Compound & Space group & Case & Functional & Remark & Result \\
\hline
C15 W2Zr & - & -3.6% (001) biaxial strain & DFT-PBE & - & density of states within about 0.2 eV of the Fermi level 0.470 states/eV per atom; energy relative to the unstrained cell 50.08 meV/atom; mean in-plane stress, positive in tension -12.36 GPa \\
BGe2V & R3m, #160 & - & DFT (LDA) & - & density of states within about 0.2 eV of the Fermi level 0.938 states/eV per atom; mean Fermi velocity 2.199 10⁵ m/s; spin polarisation near the Fermi level 15.13 %; largest spin moment on one atom 2.039 μB \\
MoS5Zr & Pm, #6 & - & DFT-PBE & - & density of states within about 0.2 eV of the Fermi level 0.376 states/eV per atom \\
NbPtS4 & - & sheet & vdW-DF-C09 & doubtful: the average over energy may be far from the value at the Fermi level itself, and can even change the other way & density of states within about 0.2 eV of the Fermi level 0.590 states/eV per atom \\
Si4TiVW2 & Pmm2, #25 & - & rVV10 & - & density of states within about 0.2 eV of the Fermi level 0.557 states/eV per atom \\
PtS6SnW & P3m1, #156 & - & r²SCAN+rVV10 & - & density of states within about 0.2 eV of the Fermi level 0.159 states/eV per atom \\
PbHfCSn & Pmm2 & - & DFT (LDA) & - & density of states within about 0.2 eV of the Fermi level 0.431 states/eV per atom; mean Fermi velocity 5.314 10⁵ m/s \\
SrCaCu2O4 & I4/mmm & - & PW91 & - & density of states within about 0.2 eV of the Fermi level 0.191 states/eV per atom \\
CoB & Pnma & -2.25% biaxial strain in the (001) plane & DFT-PBEsol & doubtful & density of states within about 0.2 eV of the Fermi level 0.132 states/eV per atom \\
NiRuSi4 & R-3m, #166 & - & DFT (LDA) & - & density of states within about 0.2 eV of the Fermi level 0.351 states/eV per atom \\
Al6Ir & I4/mmm, #139 & - & DFT-PBE & - & density of states within about 0.2 eV of the Fermi level 0.343 states/eV per atom \\
InP & P4/mmm, #123 & - & DFT (r2SCAN) & doubtful & density of states within about 0.2 eV of the Fermi level 0.476 states/eV per atom; mean Fermi velocity 10.88 10⁵ m/s \\
Al2NiTa & I4/mmm, #139 & - & DFT (r2SCAN) & - & density of states within about 0.2 eV of the Fermi level 0.781 states/eV per atom; mean Fermi velocity 2.792 10⁵ m/s \\
WMoSb2 & P-6m2 & +0.8% biaxial strain in the (10-10) plane & DFT-PBE & - & density of states within about 0.2 eV of the Fermi level 0.527 states/eV per atom; mean Fermi velocity 4.946 10⁵ m/s; energy relative to the unstrained cell 1.907 meV/atom; mean in-plane stress, positive in tension 1.946 GPa \\
Se4TaV & P-6m2, #187 & +1.6% (0001) biaxial strain & DFT (r2SCAN) & - & density of states within about 0.2 eV of the Fermi level 0.500 states/eV per atom; spin polarisation near the Fermi level 20.10 %; largest spin moment on one atom 1.199 μB \\
Cu3CTe & Amm2 & on the lattice of Cu3CSe & WC & - & density of states within about 0.2 eV of the Fermi level 0.483 states/eV per atom \\
MoAg & Cmmm & - & DFT (LDA) & - & density of states within about 0.2 eV of the Fermi level 0.658 states/eV per atom; mean Fermi velocity 5.876 10⁵ m/s \\
TaWS3Te & P3m1 & - & DFT-PBE & - & density of states within about 0.2 eV of the Fermi level 0.424 states/eV per atom \\
C2NbW & P4/mmm, #123 & cell parameters taken from TaNbC2 & DFT (r2SCAN) & - & density of states within about 0.2 eV of the Fermi level 0.424 states/eV per atom; mean Fermi velocity 7.797 10⁵ m/s; shear modulus (Hill average) 176.9 GPa; Young's modulus (Hill average) 442.6 GPa; elastic constant C11 510.4 GPa; elastic constant C12 233.5 GPa \\
TaNbC2 & Pmm2 & on the lattice of TaNbN2 & DFT (LDA) & - & density of states within about 0.2 eV of the Fermi level 0.685 states/eV per atom; mean Fermi velocity 4.148 10⁵ m/s \\
rock-salt HV & Fm-3m, #225 & - & WC & - & density of states within about 0.2 eV of the Fermi level 0.802 states/eV per atom; mean Fermi velocity 2.989 10⁵ m/s \\
Ti6GaPb & P-6m2 & +1% uniaxial strain along [11-20] & DFT (r2SCAN) & doubtful & density of states within about 0.2 eV of the Fermi level 0.731 states/eV per atom \\
AuLi3 & Pm-3m, #221 & - & DFT (r2SCAN) & - & density of states within about 0.2 eV of the Fermi level 0.308 states/eV per atom \\
Ti3SeS2 & P-6m2 & - & DFT-PBE & doubtful & density of states within about 0.2 eV of the Fermi level 0.225 states/eV per atom \\
hexagonal NiSe & P63/mmc & at 5 GPa & DFT (r2SCAN) & - & density of states within about 0.2 eV of the Fermi level 0.611 states/eV per atom; mean Fermi velocity 4.187 10⁵ m/s \\
Hf2Zr3CN4 & R-3m & - & DFT (r2SCAN) & - & density of states within about 0.2 eV of the Fermi level 0.289 states/eV per atom \\
Al & - & initial space group I4/mmm & PW91 & - & density of states within about 0.2 eV of the Fermi level 0.386 states/eV per atom; mean Fermi velocity 14.86 10⁵ m/s \\
BGaIn2Sb4 & Pm, #6 & - & TPSS & - & density of states within about 0.2 eV of the Fermi level 0.057 states/eV per atom \\
Si2TaTi & Cmmm, #65 & - & DFT (LDA) & - & density of states within about 0.2 eV of the Fermi level 0.514 states/eV per atom; shear modulus (Hill average) 75.76 GPa; Young's modulus (Hill average) 197.9 GPa \\
AlW & Cmmm, #65 & - & DFT (r2SCAN) & - & density of states within about 0.2 eV of the Fermi level 0.414 states/eV per atom; mean Fermi velocity 7.365 10⁵ m/s; shear modulus (Hill average) 90.04 GPa; Young's modulus (Hill average) 236.5 GPa; Poisson's ratio (Hill average) 0.314; longitudinal speed of sound in a polycrystal 5.363 km/s \\
AlBi2FeO6 & P4/mmm, #123 & - & DFT-PBE & - & density of states within about 0.2 eV of the Fermi level 0.324 states/eV per atom; spin polarisation near the Fermi level -57.70 %; largest spin moment on one atom 2.288 μB \\
CsCl-type CdLa & Pm-3m & - & r²SCAN+SOC & - & density of states within about 0.2 eV of the Fermi level 1.324 states/eV per atom; mean Fermi velocity 2.943 10⁵ m/s \\